Calculations on lutetium indium selenide (LuInSe2) [Amm2] with r2SCAN yield a VRH shear modulus G of 31.28 GPa, a Hill Young's modulus EH of 78.42 GPa, a Poisson's ratio (Voigt–Reuss–Hill average) of 0.254, a polycrystalline longitudinal sound velocity of 3.472 km s⁻¹, a polycrystalline transverse sound velocity of 1.995 km s⁻¹ and an elastic-constant Debye temperature TD of 229.8 K.
Calculations on the Ta-Rh-Co compound TaRhCo [P63/mmc] (+3% biaxial strain in (0001), no Poisson relaxation) with r2SCAN yield a lowest zone-center optical phonon frequency (negative if imaginary) of 68.09 cm^-1.
With PBEsol, we obtain for the Pd-Au-Ni-Sn compound PdAuNiSn2 [P3m1] (biaxially strained by +0.5% in the (10-10) plane) a DOS near EF (about ±0.2 eV) of 0.407 states/eV per atom, an elastic strain energy of 0.277 meV/atom and an average in-plane stress (tensile positive) of 0.600 GPa.
With HSE06, we obtain for La2Ge2Se [R-3m] a volume of 26 Å3/atom.